Computed values

crystal  symmetry  theory  shear modulus (VRH average) [GPa]  VRH Young's modulus [GPa]  Poisson's ratio (Voigt–Reuss–Hill average)  HV (empirical estimate) [GPa]
In2GaSb3  Pm  SevenNet-l3i5 (machine-learned potential)  13.76  36.33  0.321  2.077